Q: What does r2SCAN meta-GGA give for neutral antisite Sn on the Pd sublattice (Sn_Pd) in SrPdSn3 (I4mm) (25-atom cell, from the pure elements)?
A: The formation energy is 2.54 eV.

Task: estimate the r2SCAN+rVV10 result for a neutral S interstitial (S_i) in ordered Mg0.375Zn0.625S (P3m1) (48-atom cell, from the pure elements).
Answer: formation energy 1.62 eV

Task: estimate the HSE06 hybrid DFT result for neutral antisite Te on the Zn sublattice (Te_Zn) (next to 1 Se and 3 Te) in ordered ZnSe0.5Te0.5 (R3m) (28-atom cell, from the pure elements).
Answer: formation energy 3.46 eV

Q: What does r2SCAN meta-GGA give for neutral antisite Cl on the Co sublattice (Cl_Co) in a sheet of CoCl3 (32-atom cell, Cl-rich) (remark: doubtful: it includes the strain energy of another functional's geometry)?
A: The formation energy is 2.59 eV.

Task: estimate the mBEEF result for a neutral N interstitial in Co2NiAl3 (P4/mmm) (24-atom cell, from the pure elements) (remark: doubtful: it includes the strain energy of another functional's geometry).
Answer: formation energy 1.78 eV

Task: estimate the r2SCAN+rVV10 result for a neutral S vacancy in FeCo2S4 (I41/amd) (28-atom cell, from the pure elements) (remark: doubtful: the cells may be in different spin or electronic states, so their differences needn't come from the stated change).
Answer: formation energy 0.73 eV

Q: What does AM05 give for a neutral Ru monovacancy (V_Ru) in RuFe2Ga (F-43m) (32-atom cell, from the pure elements) (remark: doubtful: it includes the strain energy of another functional's geometry)?
A: The formation energy is 1.23 eV.

Task: estimate the r2SCAN-L result for a neutral C interstitial defect (C_i) in TaP (I41md) (36-atom cell, Ta-rich) (remark: doubtful: it includes the strain energy of another functional's geometry).
Answer: formation energy 3.37 eV

Task: estimate the r2SCAN meta-GGA result for neutral antisite Hf on the vanadium sublattice (Hf_V) in HfTa2VC3 (R3m) (28-atom cell, from the pure elements).
Answer: formation energy -0.60 eV

Task: estimate the PET-MAD-S 1.6 (machine-learned potential) result for a neutral Zr monovacancy (V_Zr) (site 1 of 3) in Hf2Zr4CN5 (Pmmm) (48-atom cell, from the pure elements).
Answer: formation energy 4.21 eV

Task: estimate the HSE06 hybrid DFT result for a neutral Al vacancy (site 1 of 2) in In4GaAl2As7 (P1) (28-atom cell, from the pure elements) (remark: doubtful: it includes the strain energy of another functional's geometry).
Answer: formation energy 4.72 eV

Q: What does HSE06 hybrid DFT give for a neutral Co monovacancy (V_Co) (next to 2 Co, 6 Ru, 2 Ti and 2 W) in TiWRu3Co3 (P-4m2) (32-atom cell, from the pure elements) (remark: doubtful: it includes the strain energy of another functional's geometry)?
A: The formation energy is 1.73 eV.

Task: estimate the PBEsol+D3 result for a neutral O monovacancy (V_O) (2-fold site) in Al3PO7 (R3m) (33-atom cell, from the pure elements) (remark: doubtful: it includes the strain energy of another functional's geometry).
Answer: formation energy 4.62 eV

Q: What does PET-OMat-S (machine-learned potential) give for a neutral Ni-on-Fe antisite in FePd2Ni5 (Pbam) (32-atom cell, from the pure elements)?
A: The formation energy is 0.36 eV.

Task: estimate the r2SCAN+rVV10 result for a neutral Te monovacancy (V_Te) (site 1 of 5) in ordered W0.5Mo0.5Se0.75Te1.25 (P3m1) (36-atom cell, from the pure elements).
Answer: formation energy 2.76 eV

Q: What does DFT-LDA give for a neutral S monovacancy (V_S) in eldfellite (NaFeS2O8) (36-atom cell, from the pure elements) (remark: not the ground state; doubtful: it includes the strain energy of another functional's geometry)?
A: The formation energy is 7.86 eV.

Q: What does DFT (PBEsol) give for a neutral Sn interstitial (Sn_i) in Pb4SnSe4Te (Cm) (30-atom cell, from the pure elements)?
A: The formation energy is 2.45 eV.

Task: estimate the r2SCAN+SOC result for a neutral Pd monovacancy (V_Pd) in Pt2PdGe (Fmmm) (32-atom cell, from the pure elements).
Answer: formation energy 0.98 eV

Q: What does DFT (PBEsol) give for a neutral Sn-on-Si antisite in SnGeSi2O8 (P-4) (24-atom cell, from the pure elements)?
A: The formation energy is 4.76 eV.

Q: What does DFT (PBEsol) give for a neutral Mo monovacancy (V_Mo) (next to 2 Mo, 2 Nb and 4 W) in NbW2Mo5 (I4/mmm) (32-atom cell, from the pure elements)?
A: The formation energy is 3.57 eV.

Task: estimate the HSE06 hybrid DFT result for a neutral S monovacancy (V_S) (site 6 of 6) in ordered Cd0.875Zn0.125S0.75Se0.25 (P3m1) (48-atom cell, from the pure elements).
Answer: formation energy 3.10 eV

Q: What does HSE06 hybrid DFT give for a neutral Sr interstitial (Sr_i) in NaSrVF6 (P312) (27-atom cell, from the pure elements) (remark: doubtful: it includes the strain energy of another functional's geometry)?
A: The formation energy is -0.83 eV.

Q: What does DFT (PBEsol) give for a neutral Sr monovacancy (V_Sr) in Sr2Ru3O8 (C2/m) (26-atom cell, from the pure elements) (remark: doubtful)?
A: The formation energy is 5.69 eV.

Task: estimate the DFT (PBEsol) result for a neutral Mo-on-P antisite in MoP (P63/mmc) (under +1% of biaxial strain in the (0001) plane, 36-atom cell, P-rich).
Answer: formation energy 6.41 eV